First-principles data

| Compound | Symmetry | System | Functional | Remark | Result |
|---|---|---|---|---|---|
| diamond(111), with one H on each top C atom, after replacing 18.3 H per nm² by F | - | removal of one surface atom as CF(g), lateral cell area of 0.88 nm² | RPBE//r2SCAN+rVV10 | not checked against measurements; an upper bound | removal energy (at the easiest site found, with any ligands taken from the surface) 7.89 eV |
| amorphous multicomponent oxide with In, Ga and Zn cations in a mole ratio of 10:1:1 | - | O atom (neighbours In at 2.06 Å (which has 5 O), In at 2.11 Å (5 O), In at 2.15 Å (5 O)), no defects, quench #5, broadening = 1 eV, energy calibrated to expt. ZnO peak | LAK with a full core hole on r2SCAN geometries | not checked against measurements; a learned potential made the glass | peak cross-section of the O K-edge absorption (1st of 2 peaks) 0.82 Mb; peak cross-section of the O K-edge absorption (2nd of 2 peaks) 0.75 Mb |
| indium gallium oxide (amorphous, 1 In per 1 Ga) | - | O atom (bonded to 1 In and 2 Ga; 3.47 Å from the defect) at interstitial H (charge -1; as a hydroxyl; nearest metals Ga at 2.4 Å, In at 2.5 Å, In at 2.6 Å, Ga at 2.6 Å and Ga at 2.8 Å) | r²SCAN | not checked against measurements; a learned potential made the glass; it may ionize in a larger cell; metals trap two of the electrons, and in HSE06 such forms are almost never as stable as charge +1; includes a lasting rearrangement of the glass; without the cell's charged background, about 0.2 eV higher per unit of positive charge; with the core hole its sign may differ | initial-state O 1s binding-energy shift (relative to its element's mean in the defect-free film) 0.06 eV; initial-state O 1s binding-energy shift (relative to the same atom without the defect) -0.15 eV |
| amorphous In-Ga-Zn oxide (In:Ga:Zn = 5:1:6) | - | O atom (bonded to 2 In and 2 Zn; 2.99 Å from the defect) at an O vacancy (charge 0; the missing O was bonded to 3 In and 1 Zn; nearest metals Zn at 1.6 Å, In at 2.1 Å, In at 2.3 Å, In at 2.8 Å and In at 2.9 Å) | LAK on r2SCAN geometries | such values missed their lab check; a learned potential made the glass | quadrupole coupling C_Q of ¹⁷O 3.49 MHz |
| Si-substituted InN (P63mc, In-site dopant fraction 6.25%, dopant concentration 2.0×10²¹ cm⁻³) | - | periodically doped with neutral impurities, r2SCAN cell parameters from before doping, excluding SOC | LAK on r2SCAN geometries | not checked against measurements | shift on doping of the lowest level into which the valence band edge splits -0.572 eV; spectral weight of the lowest level into which the valence band edge splits 8 %; shift on doping of the second-lowest level into which the valence band edge splits -0.029 eV; spectral weight of the second-lowest level into which the valence band edge splits 77 % |
| hexagonal IrAl3(0001) surface | P63/mmc | Na3As structure type, stepped 15.5 Å slab, surface cell 8.53 Å × 8.53 Å, γ = 60°, on one slab face, the Al site 0.98 Å beneath the outermost atom | r²SCAN | r2SCAN probably overstates the clean faces' magnetism; may depend on the slab's thickness | Bader charge 2.00 e; shortest Al-Ir distance 2.402 Å |
| amorphous Ga-Zn oxide (Ga:Zn = 1:5) | - | Zn atom (bonded to 4 O; 3.49 Å from the defect) at interstitial H (charge -1; as H on metal; nearest metals Zn at 1.6 Å, Zn at 1.8 Å, Zn at 3.1 Å, Zn at 3.2 Å and Ga at 3.3 Å) | HSE06 on r2SCAN geometries | such values missed their lab check; a learned potential made the glass; usually not the lowest form at this charge | quadrupole coupling C_Q of ⁶⁷Zn -19.8 MHz |
| orthorhombic HfO2 | Pca21 | pair made of a strontium dopant on a hafnium site and a carbon dopant on an oxygen site (Sr_Hf–C_O), minimum-energy configuration at every charge state | HSE | not checked against measurements | change in formation energy at a hydrostatic volume change of -1.5% (charge 0) 293 meV; change in formation energy at -2% biaxial strain in the (001) plane (charge 0) 293 meV; change in formation energy at -1% strain under uniaxial stress along [100] (charge 0) 35 meV |
| missing O atom with 2 La in place of 2 of its Hf neighbours near the interface of monoclinic HfO2(001) on amorphous SiO2 | - | within monoclinic HfO2, 0.2 Å away from interface no. 1 | r²SCAN | one site in one model; the defect moves or rebonds away from this site; the same calculation in HSE06 missed its lab check | transition level above valence band of monoclinic HfO2 (0/-2) 3.79 eV |
| one excess Sn atom in hydrogenated a-Si with 10% H | - | charge state q = 0, lowest-energy site per supercell, averaged over supercells | r2SCAN+rVV10 on r2SCAN geometries | not checked against measurements; a learned potential made the glass; the glass settled further in some cells | solution energy (against bulk Sn) 0.15 eV; solution energy (against a free Sn atom) -3.24 eV |
| Dy2O3 | Ia-3 | Cu on Dy's site, on the 8a site with 6 O neighbours at a mean 2.28 Å | DD-RSH-CAM | this method missed its lab check on levels | emission width at 300 K (electron capture at charge 0) 0.76 eV |
| CdI2-type HfS2 | - | calcium dopant on a hafnium site (Ca_Hf) | r2SCAN+rVV10 | - | Bader charge of the Ca atom (defect charge -2) 1.44 e |
| gallium zinc oxide (amorphous, 2 Ga per 1 Zn) | - | O atom (bonded to 2 Ga; to 2 Ga and 1 Zn without the defect; 1.78 Å from the defect) at interstitial H (charge +1; as a hydroxyl; nearest metals Ga at 2.4 Å, Ga at 2.4 Å, Ga at 2.6 Å, Ga at 2.9 Å and Ga at 2.9 Å) | HSE06 on r2SCAN geometries | such values missed their lab check; a learned potential made the glass; includes a lasting rearrangement of the glass | quadrupole coupling C_Q of ¹⁷O 4.88 MHz |
| amorphous In-Ga oxide (In:Ga = 1:2) | - | O atom (bonded to 1 In and 2 Ga; 2.97 Å from the defect) at an O vacancy holding two H (charge 0; as two H on metals; the missing O was bonded to 3 Ga; nearest metals Ga at 1.9 Å, Ga at 2.3 Å, Ga at 2.7 Å, Ga at 3.0 Å and Ga at 3.3 Å) | r²SCAN | such values missed their lab check; a learned potential made the glass; includes a lasting rearrangement of the glass | quadrupole coupling C_Q of ¹⁷O 4.07 MHz; field-gradient asymmetry η 0.20 |
| tetragonal (P42/nmc) phase of Hf0.5Zr0.5O2 doped with Tm on 12.5% of cation sites, with 3.12% of the O sites vacant for charge compensation | - | zero stress, one Hf14Zr14Tm4O62 special quasirandom structure (SQS) | r2SCAN+rVV10 | - | effective coordination number of O 3.5; mean bond length of O 2.166 Å |
| InSb (F-43m) with C on 6.25% of the In sites (9.0×10²⁰ cm⁻³) | - | periodic array of neutral dopants, at the undoped r2SCAN+rVV10 lattice, no spin-orbit coupling | HSE06 on r2SCAN geometries | not checked against measurements; unreliable, as the coarse k-mesh may polarize the carriers falsely; its carriers are neither clearly free nor bound | spin splitting of the valence band edge (minority minus majority) 0.018 eV |